First-principles data

At the r²SCAN level, zinc sulfide (P6<sub>3</sub>mc) shows an average Bader volume per Zn atom of 13.1 Å3 and an average Bader volume per S atom of 26.0 Å3.

At the r²SCAN level, NbZnBa2O6 (Fm-3m) shows an average Bader volume per Ba atom of 21.3 Å3, an average Bader volume per Zn atom of 8.4 Å3, an average Bader volume per Nb atom of 8.8 Å3 and an average Bader volume per O atom of 12.7 Å3.

According to r²SCAN, LiLaS<sub>2</sub> (P2<sub>1</sub>/c) has an average Bader volume per Li atom of 3.6 Å3, an average Bader volume per La atom of 21.1 Å3 and an average Bader volume per S atom of 31.6 Å3.

According to r²SCAN, MnFe<sub>5</sub>Ge<sub>3</sub> (P-31m) has an average Bader volume per Mn atom of 11.0 Å3, an average Bader volume per Fe atom of 11.4 Å3 and an average Bader volume per Ge atom of 15.1 Å3.

At the r²SCAN level, YPd<sub>4</sub>Al<sub>8</sub> (I4/mmm) shows an average Bader volume per Y atom of 15.7 Å3, an average Bader volume per Pd atom of 25.4 Å3 and an average Bader volume per Al atom of 11.4 Å3.

According to r²SCAN, Ca<sub>2</sub>Au<sub>6</sub>Si (Fm-3m) has an average Bader volume per Ca atom of 13.3 Å3, an average Bader volume per Au atom of 24.5 Å3 and an average Bader volume per Si atom of 9.5 Å3.

At the r²SCAN level, CaFeSn<sub>3</sub> (I4mm) shows an average Bader volume per Ca atom of 16.0 Å3, an average Bader volume per Fe atom of 17.1 Å3 and an average Bader volume per Sn atom of 30.3 Å3.

At the r2SCAN+rVV10 level, copper indium telluride (I-42d) shows an average Bader volume per Cu atom of 17.1 Å3, an average Bader volume per In atom of 24.6 Å3 and an average Bader volume per Te atom of 38.8 Å3.